According to DFT (PBEsol), Al3GaPAs3 [R3m] has a formation energy of -0.42 eV per atom.
At the HISS level, MgY2Ag [P4/mmm] shows a calculated band gap of 0.00 eV.
According to PET-OMat-S (machine-learned potential), SrMgPdGe2 [I-4m2] has a V/N of 21.3 Å3/atom.
According to rVV10, PNO2F6 [Cmmm] (pressurized to 1.5 GPa) has a lowest zone-center optical phonon frequency (negative if imaginary) of 13.17 1/cm.
According to r2SCAN meta-GGA, SrIn2PbCl6 [R3] (keeping the CaIn2PbCl6 lattice) (remark: without LO-TO splitting) has a maximum zone-center phonon frequency (no LO-TO splitting) of 248 1/cm.
According to DFT (PBEsol), Ca2HgO3 [R-3m] has a hole eff. mass (directional harmonic avg.) of 1.062 m_e, a G_H of 20.03 GPa, a polycrystalline Young's modulus (Hill) of 55.94 GPa, a c11 of 129.4 GPa and a c12 of 50.74 GPa.
According to PET-OMAD-S (machine-learned potential), InGaN2 [R-3m] has a V/N of 11.0 Å3/atom.
According to SevenNet-0 (machine-learned potential), Cs2SnCl3Br [I4mm] (remark: without LO-TO splitting) has a maximum zone-center phonon frequency (no LO-TO splitting) of 152 1/cm.
At the rVV10 level, HfSnPtSe6 [P312] shows a V/N of 25.9 Å3/atom.
When CrTe (P63/mmc) is measured, the ordered moment is 2.45 μB (NiAs type, for Cr). According to r2SCAN+SOC, NiAs-type CrTe [P63/mmc] has a DOS within ~0.2 eV of E_F of 0.366 states/eV per atom, a maximum spin magnetic moment on a single atom of 3.946 μ_B and a maximum on-site orbital magnetic moment (absolute value) of 0.013 μ_B.
At the r2SCAN+D3(BJ)-ATM level, Rb2KTeH [P4/mmm] (ε_[100] = +3%, uniaxial) shows an ε(0) of 12.0.
Experimentally, unstrained NaMnSb (Cu2Sb type, P4/nmm) has a density of 4.39 g/cm³ (measured density). Experimentally, unstrained NaMnSb (P4/nmm) has a = 4.478, c = 7.555 Å (neutron powder diffraction). According to HSE06 hybrid DFT, NaMnSb [P4/nmm] (ε_[100] = -1.5%, uniaxial) has a unit-cell parameter c of 7.239 Å, a calculated density of 4.100 g/cm³, an average distance from each atom to its closest neighbor of 2.924 Å, a shortest Mn nearest-neighbour distance of 2.818 Å, a maximum first-shell Mn–neighbour separation r_max of 2.835 Å and a mean transverse normal strain of 0.309 %.
According to SevenNet-l3i5 (machine-learned potential), Sc6O [P-31m] (under uniaxial strain of -4.5% in the [0001] direction, other dimensions fixed) (remark: without LO-TO splitting) has a maximum zone-center phonon frequency (no LO-TO splitting) of 462 1/cm.
According to PET-OMAD-S (machine-learned potential), In4AlGaP4Sb2 [P1] has a V/N of 26.1 Å3/atom.
According to PBEsol+DMFT, Hf3TiC2N2 [P4mm] has a largest paramagnetic-state d-shell local moment at long times of 0.113 μ_B, a maximum equal-time d-shell moment of 1.475 μ_B and a quasi-particle mass in units of the bare band mass of 1.113.
According to DFT (PBEsol), LaGd2In3 [P4/mmm] (remark: without LO-TO splitting) has a maximum zone-center phonon frequency (no LO-TO splitting) of 128 1/cm.